{"compound": "bare (110)-oriented Mo", "system": "band of the umbrella of CH3 bonded to three Mo (one mode per cell) at the reacting site after the step Pt(MeCp)Me3 → Pt(MeCp)Me2* + Me*, 1.1 nm² cell", "method": "rev-vdW-DF2", "remark": "not checked against measurements; other bonds also changed, which the equation doesn't show; the product may have lower forms", "IR intensity per cell with the field normal to the surface [km/mol]": 5.3}
{"compound": "gaseous GeMe3F", "system": "name: fluorotrimethylgermane", "method": "binary-encounter-Bethe (BEB) theory on Hartree-Fock orbitals with an ωB97M-V threshold", "remark": "this method missed its lab check", "peak value of the total electron ionisation cross-section Q_ion [Å²]": 12.5}
{"compound": "wurtzite AlN", "space_group": "P63mc, hexagonal", "system": "Hf–O defect pair (Hf(Al)–O(N)), charge +1, spin 1/2, about C1 symmetry, nucleus: Al with 3 N at 1.89 to 1.90 Å and 1 O at 2.02 Å, 2.97 Å from the atom with the most spin", "method": "HSE06", "remark": "the isotropic part lacks core polarization", "smallest-magnitude principal value of the ²⁷Al hyperfine tensor [MHz]": 70.9, "intermediate-magnitude principal value of the ²⁷Al hyperfine tensor [MHz]": 71.0, "²⁷Al principal hyperfine constant A_ii (largest in magnitude) [MHz]": 113}
{"compound": "bare Au(111)", "system": "ordered monolayer of the carboxylic acid C12H24O3 (R-COOH → RCOO* + ½ H2, R = 11-hydroxyundecyl)", "method": "rev-vdW-DF2", "remark": "this kind of calculation missed its lab check; without the herringbone reconstruction", "coverage Γ of lowest E per molecule (tested at 3.92, 4.58 and 5.49) [molecules/nm²]": 5.49}
{"compound": "SiH3SiH2SiH2* on Si-terminated NbSi2(10-12) precovered with 13.7 Si*/nm²", "system": "1.53 nm² cell", "method": "RPBE//rev-vdW-DF2", "remark": "the same calculation in rev-vdW-DF2 missed its lab check on clean surfaces; an adsorbed state may be short-lived; the layer has a lower arrangement that the search missed", "E_ads − E_ads(clean surface), positive if weaker [eV]": 0.41}
{"compound": "4-atom Mo cluster on TiN(111) terminated by a complete NH layer at the positions of the next N layer", "method": "r2SCAN+rVV10", "remark": "an idealized termination; this method missed its lab check; reactions weren't searched for, so a lower one may exist", "ΔE (surface-bond-breaking vs lowest-energy intact configuration) [eV]": -3.90}
{"compound": "β-Si3N4(0001) surface with 6.0 NH2 and 6.0 NH groups per nm²", "system": "O atom (in a molecule with no bond to the surface; bonded to C and Si; accepting an H bond from N; one of 3 alike) of intact adsorbed SiPh(OMe)3, coverage 0.67 per nm²", "method": "HSE06 ΔSCF on r2SCAN+rVV10 geometries", "remark": "its lab check passed, but had no case like this", "BE(O 1s) relative to E_vac of the surface prior to adsorption (single-line experimental calibration) [eV]": 537.01}
{"compound": "amorphous InGaZnO4 slab bearing 6.9 OH per square nanometer of surface", "system": "band of the Ga-O stretch of OH bonded to Ga (the higher in wavenumber of 2 such; one mode per cell) at the reacting site before the step O-H* + MoO2Cl2 → O-MoO2Cl* + HCl, 1.2 nm² cell", "method": "r2SCAN+rVV10", "remark": "not checked against measurements; one small patch, and a learned potential made the glass", "IR intensity per cell with the field normal to the surface [km/mol]": 23}
{"compound": "a-In-Zn-O (cation ratio In:Zn = 2:1)", "system": "O atom (bonded to 2 In and 2 Zn; 2.70 Å from the defect) at an O vacancy holding one H (charge +1; as H on metal; the missing O was bonded to 2 In and 2 Zn; nearest metals Zn at 2.2 Å, Zn at 2.3 Å, In at 2.3 Å, In at 2.6 Å and In at 3.0 Å)", "method": "r²SCAN", "remark": "not checked against measurements; a learned potential made the glass; without the cell's charged background, about 0.2 eV higher per unit of positive charge; with the core hole its sign may differ", "initial-state oxygen 1s core-electron binding energy minus its mean value in the film without defects [eV]": 0.34, "change in the atom's initial-state O 1s binding energy on introducing the defect [eV]": 0.40}
{"compound": "diamond cubic Si", "space_group": "Fd-3m, cubic", "system": "C–Na defect pair (C(Si)–Na(i)), net spin 0 μB at charge +1 and 1 μB at charge 0", "method": "HSE06", "remark": "one charge is never the lowest (negative U); the pair isn't bound at some charges; one vibration describes it poorly; such values missed their lab check", "Huang–Rhys factor in charge state +1, starting from the geometry of charge state 0": 26, "effective vibrational energy ħΩ of the charge +1 state along the +1/0 configuration coordinate [meV]": 41, "effective vibrational energy ħΩ of the charge 0 state along the +1/0 configuration coordinate [meV]": 18}
{"compound": "AlAs:S (F-43m, N_S = 6.8×10²⁰ cm⁻³, 3.12% of As sites)", "system": "periodic array of neutral dopants, at the undoped r2SCAN lattice, no spin-orbit coupling", "method": "TASK on r2SCAN geometries", "remark": "the same calculation in HSE06 missed its lab check", "optical mass for the same number of electrons added to the frozen bands of the undoped host [m0]": 0.388, "rigid-band unscreened plasma energy of the pristine host at equal electron density [eV]": 1.56}
{"compound": "the aqueous cleavage of the Zr-O bond of Zr(OH)3-OZr(OH)3 (a cluster model of ZrO2) by HF", "system": "1 further explicit water, etchant at 1 mol/L, a path on which the metal first binds the new group", "method": "ωB97M-V/SMD//B3LYP-D4", "remark": "this method missed its lab check; includes the metal's uptake of water; the metal may hold too few waters; forms with a further bridge, which can be much lower, were left out", "ΔE_el(separated reactants → reactant complex) [kJ/mol]": -69.6, "E_el(TS1) − E_el(separated reactants) for Zr–F bond formation with H transfer [kJ/mol]": -66.0, "electronic energy change from the separated reactants to the first intermediate (metal bearing a new group other than water, bond still intact) [kJ/mol]": -142.5, "electronic energy of the second saddle point (H transfer) relative to the separated-reactant asymptote [kJ/mol]": -67.9, "electronic energy of the second reaction intermediate referenced to the free reactants (before bond cleavage, metal bearing a new non-water ligand) [kJ/mol]": -132.8, "electronic energy ΔE of the product complex referenced to the free reactants [kJ/mol]": -88.6}
{"compound": "decomposition of surface-bound SiHCl3 to surface-bound SiHCl2 and Cl on Si-terminated CoSi2(111) bearing an EtCp precoverage of 3.4 per nm²", "system": "1.49 nm² cell", "method": "r2SCAN+rVV10//rev-vdW-DF2", "remark": "the same calculation in rev-vdW-DF2 missed its lab check on clean surfaces' barriers; the layer has a lower arrangement that the search missed; the barrier may be too high, as the path starts above the reactants' lowest state; the barrier may be too low, as DFT didn't follow the whole path", "activation barrier relative to the adsorbed reactant [eV]": 2.01, "apparent activation energy relative to the gas-phase reactant [eV]": 1.57}
{"compound": "polar orthorhombic (Pca21) HfO2 with Sc on 12.5% of the cation sites and Mo on 6.25% of the cation sites", "system": "stress-free, one quasi-random Hf26Sc4Mo2O64 cell, single domain, axis 1 the long one and 3 along the polarization as counted from fluorite", "method": "HSE06", "remark": "not checked against measurements", "second-order elastic constant C44 [GPa]": 87, "second-order elastic constant C55 [GPa]": 65, "second-order elastic constant C66 [GPa]": 111}
{"compound": "wurtzite GaN", "system": "B–Ca defect pair (B(Ga)–Ca(Ga)), net spin 2 μB at charge +1 and 1 μB at charge 0", "method": "HISS", "remark": "the same atoms are lower as another defect; such barriers missed their lab check, and real ones can be far lower", "classical activation energy for hole capture at charge 0, from the CC diagram [eV]": 0.04, "Marcus barrier for hole capture in charge state 0 [eV]": 0.04}
{"compound": "gas-phase reaction of Co(acac)2 with CH3OH giving Co(CH3O)(acac) and acetylacetone (enol form)", "system": "Hacac: acetylacetone (enol), acac: acetylacetonate", "method": "PW6B95-D3(BJ)//ωB97X-D3(BJ)", "remark": "the same calculation in ωB97M-V missed its lab check on transition metals' reaction enthalpies", "reaction enthalpy ΔH_r (298 K) [kJ/mol]": 120.6}
{"compound": "RuCl4* → RuCl3* + Cl* on a RuSi(110) slab (CsCl type, Ru/Si-terminated) with a preadsorbed Si coverage of 14.4 nm⁻²", "system": "0.97 nm² cell", "method": "optB88-vdW//rev-vdW-DF2", "remark": "the same calculation in rev-vdW-DF2 missed its lab check on clean surfaces' barriers; no saddle was found on the path; further bonds break past the saddle", "forward barrier on the proposed reaction coordinate, measured from the adsorbed reactant [eV]": 2.96, "E_max(proposed path) − E(gas-phase reactant) [eV]": -1.27}
{"compound": "aqueous oxidation of the Si-Ge bond of Si(OH)-Ge at a corner of a ten-atom cage cut from silicon and capped with H, as on a (111) face, with Si elsewhere (a cluster model of SiGe) by peracetic acid", "system": "3 further explicit waters, etchant at 1 mol/L, multistep oxidation", "method": "PBE0-D3(BJ)/SMD//B3LYP-D4", "remark": "this method missed its lab check", "ΔG_RC relative to isolated reactants (T = 25 °C) [kJ/mol]": 12.2, "Gibbs free energy of the first transition state (Si-O bond formation and H transfer) relative to the separated reactants at 25 °C [kJ/mol]": 71.6, "Gibbs energy of the addition intermediate at 25 °C measured from the isolated reactants [kJ/mol]": 67.7, "free energy of the second transition state (formation of the Ge-O bond with cleavage of the Si-Ge and O-O bonds) with respect to the isolated reactants at 25 °C [kJ/mol]": 80.4, "G(product complex) − G(separated reactants) at 25 °C [kJ/mol]": -401.5}
{"compound": "α-Al2O3", "space_group": "R-3c, rhombohedral", "system": "Cl–Si defect pair (Cl(O)–Si(Al)), charge -1, spin 1/2, about C1 symmetry, nucleus: O with 3 Al at 1.82 to 1.88 Å and 1 Si at 2.03 Å, 2.03 Å from the atom with the most spin", "method": "PBEsol on HSE06 geometries", "isotropic hyperfine parameter a for ¹⁷O [MHz]": -37.2, "¹⁷O dipolar hyperfine coupling T (A∥ = a_iso + 2T) [MHz]": -7.76, "electric quadrupole interaction constant eQV_zz/h of O-17 [MHz]": -1.91, "Voronoi atomic spin population ρ [electrons]": 0.057}
{"compound": "amorphous Ga-Zn oxide (Ga:Zn = 1:2)", "system": "O atom (bonded to 2 Ga and 2 Zn; to 2 Ga and 1 Zn without the defect; 2.85 Å from the defect) at an O vacancy (charge 0; the missing O was bonded to 1 Ga and 3 Zn; nearest metals Zn at 1.6 Å, Zn at 1.7 Å, Ga at 1.8 Å, Zn at 2.3 Å and Zn at 3.5 Å)", "method": "LAK on r2SCAN geometries", "remark": "such values missed their lab check; a learned potential made the glass", "C_Q (e²qQ/h) of ¹⁷O [MHz]": 3.50}
{"compound": "amorphous Ga-Zn oxide (Ga:Zn = 1:1)", "system": "Zn atom (bonded to 5 O at 2.00 to 2.13 Å), defect-free, quenched sample 5", "method": "HSE06 on r2SCAN geometries", "remark": "such values missed their lab check; a learned potential made the glass", "C_Q (e²qQ/h) of ⁶⁷Zn [MHz]": 25.0}
{"compound": "bond scission of adsorbed CH3NCH2 that gives CH2NCH2* and H* on platinum (111)", "method": "r2SCAN+rVV10//rev-vdW-DF2", "remark": "not checked against measurements", "ΔE_r (each adsorbed species calculated separately) [eV]": -0.05}
{"compound": "α-cristobalite SiO2(101) with 4.9 single silanols per nm²", "system": "band of the bend of OH bonded to Si (mixed with the Si-O stretch of OH bonded to Si; motion of the slab's own bonds; the higher in wavenumber of 2 such; 2 modes per cell) at the reacting site before the step O-SiMe3* + Sn(NMe2)4 → O-Sn(NMe2)3* + SiMe3(NMe2) (earlier: SiMe3(NMe2) binds at O-H and loses NMe2 as HNMe2), 1.6 nm² cell", "method": "PBEsol", "remark": "such values missed their lab check in r2SCAN+rVV10", "intensity-weighted mean harmonic frequency [cm⁻¹]": 971}
{"compound": "a parallel bilayer of MgBr2 in AbC CaB stacking", "system": "sites lettered from the bottom, anions in capitals", "method": "HSE06-D3(BJ) on r2SCAN+rVV10 geometries", "remark": "not checked against measurements; sensitive to the layer spacing, which this method didn't relax", "ΔE relative to AbC AbC stacking [meV per unit cell]": 68.34}
{"compound": "product complex of the gas-phase ligand exchange MoCp2Cl2 + Al(CH3)3 → Mo(CH3)Cp2Cl + Al(CH3)2Cl", "system": "singlet", "method": "ωB97X-D3(BJ)", "remark": "spin-contaminated", "Al–Cl separation for the bond created by the reaction [Å]": 2.19, "MBO(Al–Cl) for the bond formed during the reaction": 0.91}
{"compound": "RP-type layered perovskite Ba5Ti4O13", "system": "stress-free, space group Fmm2, the ideal Ruddlesden-Popper cell's axes a ≤ b", "method": "LDA", "remark": "the same calculation in r2SCAN+rVV10 missed its lab check; the cell is polar, so this may be a frozen ferroelectric's response", "frequency of the a-polarised soft phonon [cm⁻¹]": 131, "soft-mode frequency along the b axis [cm⁻¹]": 131, "soft-mode frequency (E ∥ c) [cm⁻¹]": 105, "soft-mode dielectric strength normalised to the sum over all polar phonons (E ∥ a)": 0.56, "soft-mode fraction of the ionic dielectric tensor component ε_ion,bb": 0.56, "relative weight of the soft mode in the phonon part of the permittivity (E ∥ c)": 0.14}
{"compound": "Na-doped monoclinic Hf0.5Zr0.5O2 (P21/c) with Na on 6.25% of cation sites and charge-compensating vacancies on 4.69% of O sites", "system": "stress-free, one quasi-random Hf15Zr15Na2O61 cell", "method": "PBEsol", "remark": "not checked against measurements", "minimum pseudocubic lattice parameter [Å]": 5.125, "middle pseudocubic lattice parameter [Å]": 5.187, "longest cell edge in the pseudocubic setting [Å]": 5.302}
{"compound": "amorphous indium gallium zinc oxide with an atomic ratio of In:Ga:Zn = 2:1:1", "system": "In atom (with a share of the trapped electrons; neighbours O at 2.17, 2.21, 2.25 and 2.44 Å; nearest metal Ga at 3.18 Å; 4.09 Å from the defect) at interstitial H (charge -1; as a hydroxyl; nearest metals Ga at 2.2 Å, Zn at 2.3 Å, In at 2.4 Å, In at 3.0 Å and In at 3.0 Å)", "method": "HSE06 ΔSCF on r2SCAN geometries", "remark": "not checked against measurements; a learned potential made the glass; it may ionize in a larger cell; metals trap two of the electrons, and in HSE06 such forms are almost never as stable as charge +1; without the cell's charged background, about 0.2 eV higher per unit of positive charge", "E_B(In 3d) − ⟨E_B(In 3d, defect-free film)⟩ [eV]": -1.11}
{"compound": "amorphous indium gallium zinc oxide with an atomic ratio of In:Ga:Zn = 1:2:1", "system": "Zn atom (bonded to 4 O; 2.28 Å from the defect) at interstitial H (charge -1; as a hydroxyl; nearest metals Zn at 2.3 Å, Ga at 2.6 Å, In at 2.7 Å, In at 2.7 Å and In at 2.8 Å)", "method": "LAK on r2SCAN geometries", "remark": "such values missed their lab check; a learned potential made the glass; metals trap two of the electrons, and in HSE06 such forms are almost never as stable as charge +1; includes a lasting rearrangement of the glass", "C_Q (e²qQ/h) of ⁶⁷Zn [MHz]": 16.5}
{"compound": "amorphous indium gallium zinc oxide with an atomic ratio of In:Ga:Zn = 1:4:1", "system": "O atom (bonded to 2 Ga and 1 Zn at 1.85 to 1.99 Å), defect-free, quenched sample 8", "method": "HSE06 on r2SCAN geometries", "remark": "such values missed their lab check; a learned potential made the glass", "C_Q (e²qQ/h) of ¹⁷O [MHz]": 5.77}
{"compound": "reaction of Ta(O)(OH)2(NHTa(O)(OH)2) with H3PO4 in water to give Ta(O)(OH)2(OP(O)(OH)2) and Ta(O)(OH)2(NH2)", "system": "undissociated molecules at 1 mol/L in pure water, no explicit solvent", "method": "LC-ωPBE-D3(BJ)/SMD//B3LYP-D4", "remark": "checked against only a few measurements", "reaction free energy at 25 °C [kJ/mol]": -56.0}
{"compound": "TiSi", "space_group": "Pnma, orthorhombic", "system": "Li impurity, rich limits set by the pure elements or spontaneous vacancies, ignoring other compounds", "method": "RPBE on r2SCAN geometries", "remark": "not checked against measurements", "equilibrium interstitial diffusion activation energy Q in the Ti-rich limit, measured from its lowest-energy site [eV]": 3.74, "equilibrium interstitial diffusion activation energy Q in the Si-rich limit, measured from its lowest-energy site [eV]": 3.80}